Calculated properties

revPBE+D3 gives SnGeSi4O12 (C2) (+1% biaxial strain in the (001) plane) a hole effective mass (harmonic mean over directions) of 3.175 mₑ.
rSCAN predicts that TaSiC₂ (No. 186) has a calculated E_g of 0.0 eV.